Crystal & System & Functional & Remark & Result \\
\hline
Hf-doped layered hexagonal Al$_{0.67}$Sc$_{0.33}$N with charge-compensating cation vacancies (Hf on 12.5%, vacancies on 4.17% of cation sites), layers held flat & fully relaxed, single Al$_{24}$Sc$_{16}$Hf$_{6}$N$_{48}$ SQS & HSE06 on r2SCAN+rVV10 geometries & this method missed its lab check & calculated band gap (counting any defect levels) 2.37 eV \\
ZrO$_{2}$ in the polar orthorhombic Pca2_1 structure with Gd replacing 12.5% and Si replacing 6.25% of the cations, charge-balanced by vacancies on 3.12% of the O sites & fully relaxed, single Zr$_{26}$Gd$_{4}$Si$_{2}$O$_{62}$ SQS & LDA & not checked against measurements; the polar phase is strongly distorted; 4f levels left out & calculated band gap (counting any defect levels) 3.80 eV \\
monoclinic Hf$_{0.5}$Zr$_{0.5}$O$_{2}$, space group P21/c, doped with lutetium (6.25% of cation sites) and containing 1.56% compensating oxygen vacancies & epitaxial constraint: polar phase (001), biaxial strain 0%, orientation of lowest energy for this phase, 1 SQS, Hf$_{15}$Zr$_{15}$Lu$_{2}$O$_{63}$ & HSE06 on r2SCAN+rVV10 geometries & not checked against measurements & calculated band gap (counting any defect levels) 5.02 eV \\
non-polar orthorhombic (Pbcn) HfO2 with Ta on 12.5% of the cation sites and N on 6.25% of the anion sites & stress-free, one quasi-random Hf28Ta4O60N4 cell & PBEsol & not checked against measurements & calculated band gap (counting any defect levels) 3.58 eV \\
B3-type AlN with Y at 41.7% cation-site occupancy & fully relaxed, single Al$_{28}$Y$_{20}$N$_{48}$ SQS & r2SCAN & the same calculation in HSE06 missed its lab check & calculated band gap (counting any defect levels) 2.60 eV \\
monoclinic ZrO$_{2}$, space group P21/c, doped with cobalt (9.38% of cation sites) and containing 4.69% compensating oxygen vacancies & fully relaxed, single Zr$_{29}$Co$_{3}$O$_{61}$ SQS & HSE06 & not checked against measurements & calculated band gap (counting any defect levels) 4.24 eV \\
tetragonal (P42/nmc) HfO2 with Ni on 3.12% of the cation sites and compensating vacancies on 1.56% of the O sites & stress-free, one quasi-random Hf31NiO63 cell & LDA & not checked against measurements; the tetragonal cell is distorted, and is tetragonal only on average & calculated band gap (counting any defect levels) 1.14 eV \\
(Li, Ti)-codoped w-GaN with Li on 4.17% and Ti on 8.33% of cation sites & fully relaxed, single Ga$_{42}$Ti$_{4}$Li$_{2}$N$_{48}$ SQS & LDA & the same calculation in HSE06 missed its lab check & calculated band gap (counting any defect levels) 1.80 eV \\
polar orthorhombic (Pca21) ZrO2 with Tm on 18.8% of the cation sites and compensating vacancies on 4.69% of the O sites & stress-free, one quasi-random Zr26Tm6O61 cell & HSE06 & not checked against measurements; the polar phase is strongly distorted; 4f levels left out & calculated band gap (counting any defect levels) 5.20 eV \\
(Ga, Gd)-codoped w-AlN with Ga on 16.7% and Gd on 16.7% of cation sites & fully relaxed, single Al$_{32}$Ga$_{8}$Gd$_{8}$N$_{48}$ SQS & HSE06 & this method missed its lab check; 4f levels left out & calculated band gap (counting any defect levels) 3.97 eV \\
polar orthorhombic (Pca21) Hf0.5Zr0.5O2 with La on 12.5% of the cation sites, Ge on 6.25% of the cation sites and compensating vacancies on 3.12% of the O sites & stress-free, one quasi-random Hf13Zr13La4Ge2O62 cell & LDA & not checked against measurements; the polar phase is strongly distorted & calculated band gap (counting any defect levels) 3.54 eV \\
planar-constrained hexagonal h-Al$_{0.67}$Sc$_{0.33}$N with 8.33% of the cations replaced by Y & fully relaxed, single Al$_{28}$Sc$_{16}$Y$_{4}$N$_{48}$ SQS & r2SCAN+rVV10 & the same calculation in HSE06 missed its lab check & calculated band gap (counting any defect levels) 1.58 eV \\
Mg-doped tetragonal (P42/nmc) ZrO$_{2}$ with Mg on 3.12% of cation sites and compensating vacancies on 1.56% of O sites & epitaxial constraint: polar phase (001), biaxial strain -2%, orientation of lowest energy for this phase, 1 SQS, Zr$_{31}$MgO$_{63}$ & r2SCAN+rVV10 & not checked against measurements & calculated band gap (counting any defect levels) 4.43 eV \\
5-layer stack of WSe2 in AbA BcB CbC BaB AcA stacking & stacking listed bottom to top, anions in uppercase & LDA & not checked against measurements & calculated band gap 0.94 eV \\
perovskite (SrTiO$_{3}$)_8 containing 4 substitutional Ca at Sr positions & one quasi-random cell, (001) film clamped to the lattice of SrMoO3, space group Pm & HSE06 on r2SCAN+rVV10 geometries & not checked against measurements; for one orientation of the dopants & calculated band gap 3.91 eV \\
B3-type GaN with Yb at 8.33% cation-site occupancy & fully relaxed, single Ga$_{44}$Yb$_{4}$N$_{48}$ SQS & r2SCAN & the same calculation in HSE06 missed its lab check; 4f levels left out & calculated band gap (counting any defect levels) 2.25 eV \\
HfO$_{2}$ in the tetragonal P42/nmc phase with 6.25% gadolinium and 6.25% niobium substitution on the cation sublattice & fully relaxed, single Hf$_{28}$Gd$_{2}$Nb$_{2}$O$_{64}$ SQS & HSE06 & not checked against measurements; the tetragonal cell is distorted, and is tetragonal only on average; 4f levels left out & calculated band gap (counting any defect levels) 5.04 eV \\
(10$\bar{1}$0) 180° domain wall in wurtzite AlN & zigzag IDB*, +2% biaxial strain in the c-plane & r2SCAN+rVV10 & not checked against measurements; small changes of the gap are unreliable & calculated band gap (of a single domain, on the supercell's k-mesh) 4.47 eV; calculated band gap (with the walls, on the supercell's k-mesh) 4.36 eV; VBM shift relative to a single domain 0.07 eV; conduction band edge relative to a single domain's -0.03 eV \\
planar-constrained hexagonal h-AlN with 16.7% of the cations replaced by B & pinned to the wurtzite polymorph's (0001) surface mesh, biaxial in-plane strain of -2%, cation disorder from a single Al$_{40}$B$_{8}$N$_{48}$ SQS & HSE06 on r2SCAN+rVV10 geometries & this method missed its lab check & calculated band gap (counting any defect levels) 4.45 eV \\
perovskite SrHfO$_{3}$ supercell of 8 formula units with 1 Hf replaced by Al and another 1 by Nb & lowest-energy config. found, stress = 0, SG P$\bar{1}$ & DD-PBE0 on r2SCAN+rVV10 geometries & not checked against measurements & calculated band gap 4.94 eV \\
rutile modification of TiO$_{2}$ & (101)-oriented film, 50% of the strain needed to match MoO$_{2}$, P1 symmetry & DD-PBE0 on r2SCAN+rVV10 geometries & not checked against measurements; its symmetry isn't settled & calculated band gap 3.13 eV \\
wurtzite GaN with B on 2.08% of the cation sites & stress-free, one quasi-random Ga47BN48 cell & HSE06 & this method missed its lab check & calculated band gap (counting any defect levels) 3.28 eV \\
tetragonal P42/nmc phase of HfO$_{2}$ with 6.25% of the O sublattice left vacant without charge compensation & relaxed lattice, Hf$_{32}$O$_{60}$ simulation cell & r2SCAN & not checked against measurements; the tetragonal cell is distorted, and is tetragonal only on average & calculated band gap (counting any defect levels) 0.86 eV \\
polar orthorhombic (Pca21) HfO2 with Te on 3.12% of the cation sites & stress-free, one quasi-random Hf31TeO64 cell, uniform polarization reversal with oxygen crossing the cation planes, through Pbcm & HSE06 on r2SCAN+rVV10 geometries & - & calculated band gap (at the transition state) 4.76 eV \\